{"compound": "TbInSiO₅", "space_group": "C2/c, #15", "method": "r²SCAN", "E_f [eV atom⁻¹]": -2.94}
{"compound": "TaMo₂O₆", "space_group": "P4̄2₁m, #113", "method": "r²SCAN+U", "E_f [eV atom⁻¹]": -2.50}
{"compound": "Cs₄NaPbNS₃", "space_group": "Cmcm, #63", "method": "r²SCAN", "E_f [eV atom⁻¹]": -0.73}
{"compound": "MnCr2VTe6", "space_group": "P-31m", "method": "r²SCAN", "E_f [eV atom⁻¹]": -0.51}
{"compound": "SnTeS₄", "space_group": "P2/c, #13", "method": "r²SCAN+rVV10", "E_f [eV atom⁻¹]": -0.21}
{"compound": "Ga₅BiP₄", "space_group": "P3̄m1, #164", "method": "r²SCAN+rVV10", "E_f [eV atom⁻¹]": -0.18}
{"compound": "AuO", "space_group": "C2/m", "system": "no spin", "method": "r²SCAN+rVV10", "E_f [eV atom⁻¹]": -0.08}
{"compound": "CuSi₃", "space_group": "Cmcm, #63", "method": "r²SCAN", "E_f [eV atom⁻¹]": 0.27}
{"compound": "HfZr₄C₄", "space_group": "P4₁, #76", "method": "r²SCAN", "E_f [eV atom⁻¹]": -0.97}
{"compound": "Cu₂ZnFeAl₃Te₈", "space_group": "P4̄2₁m, #113", "method": "r²SCAN+rVV10", "E_f [eV atom⁻¹]": -0.36}
{"compound": "GdSI", "space_group": "Pmmn, #59", "method": "r²SCAN+rVV10", "E_f [eV atom⁻¹]": -2.03}
{"compound": "SrZr₂NbN₅", "space_group": "Pnma, #62", "method": "r²SCAN", "E_f [eV atom⁻¹]": -1.53}
{"compound": "Ga₂TiS₅", "space_group": "P3̄m1, #164", "method": "r²SCAN+rVV10", "E_f [eV atom⁻¹]": -0.98}
{"compound": "Sc₂Ta₂N", "space_group": "P4/nmm, #129", "method": "r²SCAN", "E_f [eV atom⁻¹]": -0.83}
{"compound": "HfTa₂Sn₃", "space_group": "Cmmm, #65", "method": "r²SCAN", "E_f [eV atom⁻¹]": -0.13}
{"compound": "BiGaO₃", "space_group": "Pcca, #54", "method": "r²SCAN", "E_f [eV atom⁻¹]": -1.67}
{"compound": "Sc₇N", "space_group": "P3̄m1, #164", "method": "r²SCAN", "E_f [eV atom⁻¹]": -0.54}
{"compound": "Cu₄VO₄", "space_group": "C2/m, #12", "method": "r²SCAN+U", "E_f [eV atom⁻¹]": -1.06}
{"compound": "NbMoO₂", "space_group": "Pm, #6", "method": "r²SCAN", "E_f [eV atom⁻¹]": -1.94}
{"compound": "HfRuTaO7", "space_group": "P21/c", "method": "r²SCAN+rVV10", "E_f [eV atom⁻¹]": -2.59}
{"compound": "Fe₂SeS₂", "space_group": "Cc, #9", "method": "r²SCAN+rVV10", "E_f [eV atom⁻¹]": -0.40}
{"compound": "NbInSn", "space_group": "P4/mbm, #127", "method": "r²SCAN", "E_f [eV atom⁻¹]": -0.04}
{"compound": "ThTe₂", "space_group": "P6̄2m, #189", "method": "GGA-PBEsol", "E_f [eV atom⁻¹]": -1.19}
{"compound": "Cu₂MgGeTe₄", "space_group": "I4̄2m, #121", "method": "r²SCAN+rVV10", "E_f [eV atom⁻¹]": -0.31}